Computed values

| compound | system | theory | remark | initial-state O 1s binding-energy shift (relative to its element's mean in the defect-free film) [eV] | initial-state O 1s binding-energy shift (relative to the same atom without the defect) [eV] |
|---|---|---|---|---|---|
| amorphous InGaZnO<sub>4</sub> generated with a cooling rate of 270 K/ps | O atom (bonded to 1 Ga and 2 Zn; 3.39 Å from the defect) at an O vacancy (charge 0; the missing O was bonded to 1 In and 2 Ga; nearest metals Ga at 1.7 Å, In at 2.0 Å, Ga at 2.1 Å, Ga at 3.0 Å and Zn at 3.3 Å) | r²SCAN | not checked against measurements; a learned potential made the glass; with the core hole its sign may differ | -0.32 | -0.16 |